First-principles data

DD-PBE0 on HSE06 geometries gives the Be–Al complex (Be$_{C}$–Al$_{C}$) in carbon [Fd$\bar{3}$m] (charge 0, spin 1/2, about Cs symmetry, nucleus: C with 3 C at 1.50 to 1.51 Å and 1 Al at 1.97 Å, with the most spin) a ¹³C Fermi contact term a of 72.4 MHz, an anisotropic ¹³C HFC A$_{aniso}$ (A∥ = A$_{iso}$ + 2A_aniso) of 40.4 MHz and a net unpaired spin inside the atomic Voronoi polyhedron of 0.342 electrons.
ωB97M-V//PBE0-D3(BJ) gives the gas-phase reaction NiCl2(NCMe) → NiCl2 + MeCN (NCMe: acetonitrile) (remark: this method missed its lab check) a Gibbs energy change on reaction at 500 K and 1 bar of 29 kJ/mol and a Gibbs energy change on reaction at 700 K and 1 bar of 4 kJ/mol.
rev-vdW-DF2 predicts that PCH$_{3}$ on θ-CuAl$_{2}$(101), Al/Cu termination has a nearest-neighbour P_ads–Cu_surf distance of 2.30 Å, a nearest-neighbour P_ads–Al_surf distance of 2.32 Å, an intra-adsorbate C–H bond length of 1.10 Å and an intra-adsorbate C–P bond length of 1.86 Å.
r2SCAN predicts that Hf on Al's site next to Y on Al's site in α-Al2O3 [R-3c] (in its lowest form at each charge) (remark: not checked against measurements) has a lowest eigenvalue of the elastic dipole tensor in charge state +1, with the Fermi level at the VBM (positive for lattice expansion) of 31.7 eV, an intermediate principal component of the defect elastic dipole in charge state +1, Fermi energy at the valence-band maximum, positive for a defect that expands the host of 39.8 eV and a highest principal component of the elastic dipole tensor, P$_{max}$ (charge state +1, Fermi level at the valence band maximum, positive for expansion of the host) of 39.8 eV.
r2SCAN-D4/SMD//B3LYP-D4 gives the aqueous cleavage of the Si-O bond of Si(C(CH3)3)(OH)2-OSiH3 (a cluster model of a low-k film or a silane's monolayer) by acid hydrolysis with H3O⁺ (3 additional explicit H₂O, etchant at 1 mol L⁻¹, associative reaction path) (remark: this method missed its lab check; in ωB97M-V/SMD it lies below a neighboring minimum, so is no barrier from that side; probably too high, as the hydronium must stay beside the bond) a free energy of the second transition state (Si–O bond breaking) relative to the isolated reactants at 25 °C of 98.8 kJ/mol.
rev-vdW-DF2 gives the reaction CH3CH(CH3)OH* → CH3CH(CH2)OH* + H* on Pt(111) (remark: not checked against measurements) a ΔE$_{r}$ (each adsorbed species calculated separately) of -0.10 eV.
r2SCAN+rVV10 predicts that the reaction Hf-O + HBr → Hf-Br + H-O of one molecule with one Hf-O bond in HfSiO$_{4}$ glass (in the product, at one 1.95 Å Hf–O bond picked for a low product, with the attacked Hf bonded to 6 O, and the leaving O to 2 Hf at 107° to the bond) (remark: a learned potential made the glass; other bonds change too; the molecule splits at another bond first; the attacked bond doesn't fully break) has an atoms-in-molecules (AIM) charge on the Hf undergoing attack of 2.58 e, a Bader effective charge of the departing O atom of -1.32 e, a Bader charge of the molecule-derived Br of -0.62 e and a q$_{Bader}$(transferred H) of 0.67 e.
rev-vdW-DF2 predicts that the reaction Ni(iPr-dad)2* → Ni(iPr-dad)* + iPr-dad* on Ni/Si-terminated NiSi(111) precovered with 7.8 Ni per nm² (1.54 nm² cell, iPr-dad: 1,4-diisopropyl-1,4-diazabutadiene) (remark: DFT didn't follow the whole path) has a Ni-N separation at the saddle point for the dissociating bond of 2.69 Å, an abs(ν$_{imag}$) at the TS, rigid slab of 104 cm⁻¹, a net Bader charge on the adsorbate in the activated complex of -0.55 e and a zero-point energy correction to the forward activation energy of -0.09 eV.
rev-vdW-DF2 gives an ordered monolayer of the thiol C11H24S (R-SH → RS* + H*, R = undecyl, H* on a surface anion) on bare AlN(10$\bar{1}$0) surface (2.59 molecules/nm², 2 per cell) a number of gauche defects in the chains of 2 per cell, an average number of bonds to the surface of 2 per molecule and an average S(molecule)–Al(surface) bond distance of 2.48 Å.
LAK on r2SCAN geometries predicts that a Zn atom (bonded to 4 O at 1.95 to 2.05 Å) in amorphous Ga-Zn oxide (Ga:Zn = 1:5) (defect-free, quenched sample 5) (remark: such values missed their lab check; a learned potential made the glass) has a C_Q (e²qQ/h) of ⁶⁷Zn of 22.8 MHz.
r2SCAN+rVV10 gives a shorted capacitor of wurtzite Al0.67Sc0.33N (0001) between W(110) electrodes (8 cation planes thick, ordered alloy with zigzag chains of the rarer cation, bcc W strained to fit the film, abrupt single-domain model, polarized from bottom to top, with one N moved from the film's outermost layer into the electrode at the bottom interface, one per 83 Å², neutral cell, planes counted from the interface that the polarization points away from) (remark: not checked against measurements) an out-of-plane polar cation–anion displacement in cation layer 7 of 0.51 Å and an out-of-plane polar cation–anion displacement in cation layer 8 of 0.55 Å.
rev-vdW-DF2 predicts that the band of the Ta-O stretch of OH bonded to Ta (the lower in wavenumber of 2 such; one mode per cell) on amorphous Ta$_{2}$O$_{5}$ slab bearing 4.7 OH per square nanometer of surface (slab model with a cell area of 1.3 nm²) (remark: not checked against measurements; one small patch, and a learned potential made the glass; less sure, as it couples to atoms that were held) has a surface-normal component of the infrared intensity per cell of 24 km/mol.
r2SCAN gives N on Si's site with added H near the interface of nitrided SiO2 on Si(001) (Si side of interface 1, d = 2.6 Å) (remark: one site in one model; one charge is only metastable; includes a wider rearrangement of the stack; the same calculation in HSE06 missed its lab check) a trap energy E$_{T}$ − E$_{V}$ for the -1/-2 transition, referenced to the Si valence band of 1.14 eV.
r2SCAN predicts that the O–Hf complex (O$_{i}$–Hf$_{La}$) in hexagonal lanthanum sesquioxide (q = +1, 6-coordinate O site, point group C1) has an O-O bond distance at the defect site of 1.461 Å and a total spin moment m$_{spin}$ of 0 Bohr magnetons.
r2SCAN+rVV10 gives the reaction OH(surface) + HBr(g) → Br(surface) + H2O(g) on β-Si3N4(0001) with 6.0 OH and 6.0 NH per nm², after replacing 2.0 OH per nm² by Br (1.50 nm² cell) (remark: not checked against measurements; the starting surface has a lower form) a mean differential reaction energy over the range from zero to this coverage of 0.33 eV and a mean ΔE$_{rxn}$ from 0.7 nm⁻² up to this coverage of 0.30 eV.
r2SCAN gives polar orthorhombic (Pca21) ZrO2 with Sc on 12.5% of the cation sites and compensating vacancies on 3.12% of the O sites ((111) film at 0% biaxial strain, one quasi-random Zr28Sc4O62 cell, lowest unconstrained path found for polarization reversal in 32 formula units) (remark: not checked against measurements; the polar phase is strongly distorted) an energy barrier to polarisation reversal, ΔE$_{b}$ of 10.7 meV per formula unit.